Calculated properties

LDA predicts that the (100) surface of ScCo4Sn2Ge4 [I-42m] (9.7 Å film) (remark: doubtful: it includes the strain energy of another functional's geometry) has a surface formation energy of 1.68 J/m².
r²SCAN predicts that the (11-20) surface of CdIn4P4Se [R3m] (4.2 Å film) has a surface formation energy of 0.52 J/m².
PET-OMAD-S (machine-learned potential) gives the (100) surface plane of tetragonal TiNb7 [I4/mmm, No. 139] (thickness t = 6.9 Å) a surface formation energy of 2.04 J/m².
GGA-PBEsol predicts that the (100) surface plane of tetragonal ordered ZrIn0.5Al0.5 [I-4m2, No. 119] (thickness t = 8.3 Å) has a surface formation energy of 1.71 J/m².
vdW-DF gives the (10-10) surface plane of hexagonal ScCuGe [P-62m, No. 189] (thickness t = 11.1 Å) (remark: doubtful: it includes the strain energy of another functional's geometry) a surface formation energy of 1.61 J/m².
PBEsol+D3(BJ) gives the (110) surface plane of orthorhombic Sr2Si [Pnma, No. 62] (thickness t = 8.6 Å) (remark: doubtful: it includes the strain energy of another functional's geometry) a surface formation energy of 1.02 J/m².
SevenNet-l3i5+D3(BJ) (machine-learned potential) predicts that the (001) surface plane of orthorhombic Ca2MgO3 [Immm, No. 71] (thickness t = 4.9 Å) has a surface formation energy of 1.82 J/m².
GGA-PBEsol gives the (11-20) surface plane of rhombohedral CsLaSTe [R3m, No. 160] (thickness t = 11.2 Å) a surface formation energy of 0.47 J/m².
r²SCAN gives the (101) surface plane of tetragonal Sr2YCu3O6 [P4/mmm, No. 123] (thickness t = 10.7 Å) a surface formation energy of 1.01 J/m².
GGA-PBEsol gives the (110) surface plane of zircon-type HfSiO4 (thickness t = 9.3 Å) a surface formation energy of 1.38 J/m².
PET-OMAD-S (machine-learned potential) predicts that the (100) surface plane of orthorhombic ordered Ga0.4Al0.6As0.6Sb0.4 [Imm2, No. 44] (thickness t = 8.3 Å) has a surface formation energy of 0.63 J/m².
rev-vdW-DF2 gives the (0001) surface plane of trigonal Pt7Ag2 [P-31m, No. 162] (thickness t = 6.9 Å) (remark: doubtful: it includes the strain energy of another functional's geometry) a surface formation energy of 1.75 J/m².
HSE gives the (11-20) surface plane of trigonal ordered Ba0.5Ca0.5AgZn [P-3m1, No. 164] (thickness t = 7.0 Å) (remark: doubtful: it includes the strain energy of another functional's geometry) a surface formation energy of 0.67 J/m².
GGA-PBEsol predicts that the (001) surface plane of aragonite (CaCO3) (thickness t = 15.9 Å) has a surface formation energy of 0.64 J/m². As measured, CaCO3 (R-3c) has a surface energy of 0.23 J/m² (experimental).
r²SCAN+SOC gives the (100) surface plane of orthorhombic ordered Hg0.5Zn0.5Te [Pna21, No. 33] (thickness t = 11.5 Å) (remark: doubtful: it includes the strain energy of another functional's geometry) a surface formation energy of 0.19 J/m².
HSE predicts that the (001) surface plane of orthorhombic NiCuAl [Cmcm, No. 63] (thickness t = 3.8 Å) (remark: doubtful: it includes the strain energy of another functional's geometry) has a surface formation energy of 1.93 J/m².
HSE gives the (11-20) surface of BaCaZn2Sn2 [P-3m1] (4.7 Å film) (remark: doubtful: it includes the strain energy of another functional's geometry) a surface formation energy of 0.68 J/m².
LDA gives the (10-10) surface plane of hexagonal Al3AsSb2 [P63mc, No. 186] (thickness t = 7.3 Å) a surface formation energy of 0.62 J/m².
r²SCAN gives the (100) surface plane of monoclinic Y2Pd2Cu3 [C2/m, No. 12] (thickness t = 8.9 Å) a surface formation energy of 1.31 J/m².
HSE predicts that the (010) surface of Rb2AgTaS4 [Fddd] (10.1 Å film) has a surface formation energy of 0.21 J/m².
GGA-PBEsol predicts that the (100) surface plane of monoclinic CuSn2GaO4 [C2/m, No. 12] (thickness t = 5.6 Å) has a surface formation energy of 0.36 J/m².
MACE-MPA-0 (machine-learned potential) gives the (100) surface plane of orthorhombic Au2Al [Pnma, No. 62] (thickness t = 6.8 Å) a surface formation energy of 0.95 J/m².
GGA-PBEsol predicts that the (100) surface of Nb2PdSi2 [P4/mbm] (9.6 Å film) has a surface formation energy of 2.61 J/m².
r²SCAN+SOC predicts that the (11-20) surface of BaAgZn2 [R3m] (6.7 Å film) has a surface formation energy of 0.64 J/m².